{"formula": "Cs₂HfF₆", "sg": "P3̄m1", "xc": "DD-RSH-CAM with spin-orbit coupling", "calculated VBM–CBM gap [eV]": 13.38}
{"formula": "Y₅Zn₂Bi", "sg": "I4/mcm", "xc": "r2SCAN+rVV10", "net spin moment [μB/atom]": 0.00}
{"formula": "Sc₄GeSe₃", "sg": "Pm3̄m", "xc": "r2SCAN+rVV10", "formation energy per atom [eV/atom]": -1.68}
{"formula": "Nb₂Au₃", "sg": "I4/mmm", "xc": "DFT-r2SCAN", "cell volume per atom [A^3/atom]": 17.8}
{"formula": "Cu₂CdGeTeS₃", "sg": "Cm", "case": "neutral Te-site vacancy (V_{Te}), in the tellurium-rich limit", "xc": "DFT-r2SCAN", "formation enthalpy [eV]": 1.50}
{"formula": "RaSr₂O₃", "sg": "P3̄m1", "xc": "DFT-HSE06", "calculated VBM–CBM gap [eV]": 3.99}
{"formula": "Y₄Co₄Ga", "sg": "C2/m", "xc": "DFT-r2SCAN", "crystal elongation from the Wulff construction": 1.06, "ECS flatness": 1.266, "relative area of the most exposed facet family in the Wulff construction [%]": 21, "area-averaged γ of the equilibrium crystal shape (ECS) [J m⁻²]": 1.26, "formation energy at a particle size of 5 nm [eV/atom]": -0.019, "Wadell sphericity of the Wulff polyhedron": 0.93}
{"formula": "LaSnH", "sg": "Cmcm", "case": "(041) surface", "xc": "DFT-r2SCAN", "specific surface energy [J m⁻²]": 0.79}
{"formula": "CaY₂Te₄", "sg": "P2/m", "xc": "HSE06 with spin-orbit coupling", "calculated VBM–CBM gap [eV]": 0.91}
{"formula": "Sr16FeV7O32", "sg": "P4/mmm", "xc": "r2SCAN+U", "density [g cm⁻³]": 5.20, "energy relative to the most stable decomposition products [meV atom⁻¹]": 22}
{"formula": "AgCu₂PSe₄(1 0 2) surface", "sg": "I4̄2m", "xc": "r2SCAN+rVV10", "specific surface energy [J m⁻²]": 0.50}
{"formula": "La₂O(CN₂)₂(1 0 0) surface", "sg": "C2/c", "xc": "DFT-r2SCAN", "specific surface energy [J m⁻²]": 0.53}